With HSE, we obtain for InOsO4 (I41md) a V/N of 11.8 Å³ per atom.
Calculations on CsBaBi (F-43m) with DD-r2SCANH with spin-orbit coupling yield a calculated bandgap of 1.04 eV.
Calculations on RhPt3Zn4 (P4/mmm) with r²SCAN yield a V/N of 13.8 Å³ per atom.
Calculations on CBi (P-3) with r2SCAN+rVV10 yield a ΔEf of 0.03 eV per atom.
With r2SCAN+rVV10, we obtain for Ti2MoAs5 (Cm) a theoretical density of 6.72 g cm⁻³, an energy relative to competing phases of 100 meV/atom, an atomization energy per atom of 4.46 eV per atom and a DOS at EF of 0.11 per eV per atom.
Calculations on Tl2CaO4 (Cmcm) with r²SCAN yield a net spin moment of 0.00 μ_B/atom.
With r²SCAN, we obtain for BaMoSe4 (P4/nbm) a net spin moment of 0.00 μ_B/atom.
With r²SCAN, we obtain for ScTiSi (I4/mmm) a maximum magnetic moment on an individual atom of 0.84 μB, a net magnetization of 0.33 T, an abs((N_↑ − N_↓)/(N_↑ + N_↓)) at EF of 24 % and an E(lowest non-FM order) − E(FM) of 24.9 meV per magnetic atom.